Simulation summary

Calculations on LuO6Pb2Ta [R3] with r²SCAN+rVV10 yield a bulk modulus B_0 of 120 GPa.

With r²SCAN, we obtain for Al2GeNi2Pt [P4/mmm] a bulk modulus B_0 of 177 GPa.

Calculations on B10C10Sr4Th [P4/m] with GGA-PBEsol yield a bulk modulus B_0 of 152 GPa.

Calculations on In2ScSe6Tl3 [P-3m1] with r²SCAN+rVV10 yield a bulk modulus B_0 of 50 GPa.

Calculations on Mg2BeZn3P4 [P-3m1] with r²SCAN yield a bulk modulus B_0 of 83 GPa.

Calculations on CaGaI3 [Pnma] with r²SCAN yield a bulk modulus B_0 of 9 GPa.

With r²SCAN, we obtain for Mg2MoN4W [Pmmn] a bulk modulus B_0 of 271 GPa.

With r²SCAN, we obtain for B2Co3Li [P6/mmm] a bulk modulus B_0 of 175 GPa.

Calculations on ordered W0.5Mo1.5C [Pc] with r²SCAN yield a bulk modulus B_0 of 319 GPa.

Calculations on BaBi2Ca5O6SiSr [Fmm2] with r²SCAN yield a bulk modulus B_0 of 57 GPa.

Calculations on Cd2OF2 [Ibca] with r²SCAN+rVV10 yield a bulk modulus B_0 of 104 GPa.

Calculations on GeS14Sc2Zr5 [P-1] with r²SCAN yield a bulk modulus B_0 of 37 GPa.

With r²SCAN, we obtain for Ca10Ti9H4O26 [Pm] a bulk modulus B_0 of 130 GPa.

Calculations on Be4Mg3Te7 [P21] with r²SCAN+rVV10 yield a bulk modulus B_0 of 50 GPa.

Calculations on B4Be2La3 [P-3m1] with r²SCAN+rVV10 yield a bulk modulus B_0 of 95 GPa.

With r²SCAN+rVV10, we obtain for Ba2Ge4KLiTe [P-42m] a bulk modulus B_0 of 27 GPa.